First-principles data

Task: estimate the hybrid DFT (HSE06) result for a neutral titanium antisite on the vanadium site (Ti_V) in TiV2Mn (space group Immm, orthorhombic) (vs. pure elements, 36 atoms/cell) (remark: doubtful: it includes the strain energy of another functional's geometry).
Answer: ΔEf 0.23 eV

Task: estimate the HSE03 result for Sc3BiTe2 (110) (space group I4/mmm, tetragonal) (film thickness 11.7 Å).
Answer: work function Φ 3.47 eV